First-principles data

Compound	Method	Remark	Adsorption energy relative to the free atom (negative = bound) [eV]
N adatom on clean anatase-TiO2(101), single-adatom limit	HSE06+D3(BJ)//r²SCAN+rVV10	not checked against measurements	-2.092